DFT results

At the DFT (r2SCAN) level, Mo₃Co in Pm3̄n shows a density of states N(E) averaged over approximately EF ± 0.4 eV of 0.868 states/eV per atom, a degree of spin polarisation around EF of -18.00 % and a largest local magnetic moment (spin contribution) of 1.689 Bohr magnetons. According to DFT-PBEsol, Se substituting for As in BaAg4As2 in P42/mnm (1 in 8) has a density of states N(E) averaged over approximately EF ± 0.4 eV of 0.249 states/eV per atom. According to rVV10, Hf incorporated on the Sn sublattice (Hf_Sn) in TiSnSe₄ in P1̄ (1/4 substitution) (remark: doubtful: the cells may differ in a second way, such as a distortion that only some of them made, so their differences needn't come from the stated change) has a density of states N(E) averaged over approximately EF ± 0.4 eV of 0.377 states/eV per atom. At the DFT-PBEsol level, a neutral Ni antisite on the Co site (Ni_Co) (site 2 of 3) in Co₅Pt₆Ni in Immm (36 atoms per supercell) shows a density of states N(E) averaged over approximately EF ± 0.4 eV of 1.200 states/eV per atom, a degree of spin polarisation around EF of -48.57 %, a net spin magnetic moment per cell of 35.45 Bohr magnetons and a largest local magnetic moment (spin contribution) of 1.886 Bohr magnetons. According to MS-PBEl, Ti incorporated on the Ca sublattice (Ti_Ca) in Ca₂MgAg₄Al₃ in P4̄m2 (Ti doping level: 12.5%) has a density of states N(E) averaged over approximately EF ± 0.4 eV of 0.451 states/eV per atom. According to DFT-PBEsol, Pb incorporated on the Al sublattice (Pb_Al) (next to 6 Al, 2 Cu, 1 Mo and 3 W) in W₃MoCu₂Al₁₀ in P4/mmm (1/20 substitution) has a density of states N(E) averaged over approximately EF ± 0.4 eV of 0.240 states/eV per atom. At the r²SCAN+SOC level, Ga incorporated on the In sublattice (Ga_In) in InSnSb₂ in R3̄m (1/7 substitution) shows a density of states N(E) averaged over approximately EF ± 0.4 eV of 0.483 states/eV per atom. According to DFT-PBEsol, SnGeC₈ in Cm has a density of states N(E) averaged over approximately EF ± 0.4 eV of 0.081 states/eV per atom. At the optB88-vdW level, La2Rh3ZnGe4 in P-4m2 shows a density of states N(E) averaged over approximately EF ± 0.4 eV of 0.616 states/eV per atom. According to DFT (LDA), Ag incorporated on the Cu sublattice (Ag_Cu) (site 1 of 4) in Cu₉Sn₂Sb in C2/m (1/36 substitution) has a density of states N(E) averaged over approximately EF ± 0.4 eV of 0.289 states/eV per atom. At the hybrid DFT (HSE06) level, vanadium incorporated on the Ti sublattice in ZrTiPd₂Cu₂Al₂ in P4̄m2 (1/4 substitution) shows a density of states N(E) averaged over approximately EF ± 0.4 eV of 0.286 states/eV per atom. At the r²SCAN+rVV10 level, a neutral vacant S site (Vac_S) (next to 4 Ni) in CoNi₅S₈ in I4̄m2 (28 atoms per supercell) shows a density of states N(E) averaged over approximately EF ± 0.4 eV of 0.505 states/eV per atom. According to r²SCAN+SOC, B substituting for O in La2BiO2 in I4/mmm (10% B) has a density of states N(E) averaged over approximately EF ± 0.4 eV of 0.234 states/eV per atom. According to revTPSS, PbSiGe6 in I-4 has a density of states N(E) averaged over approximately EF ± 0.4 eV of 0.062 states/eV per atom. At the DFT-PBEsol level, Si substituting for Ga in ScCu9Ga2 in R-3m (1 in 8) shows a density of states N(E) averaged over approximately EF ± 0.4 eV of 0.474 states/eV per atom. According to hybrid DFT (HSE06), a neutral vacant Al site (Vac_Al) (5-fold site) in LaAg₂Al₂ in P4/nmm (40 atoms per supercell) has a density of states N(E) averaged over approximately EF ± 0.4 eV of 0.497 states/eV per atom.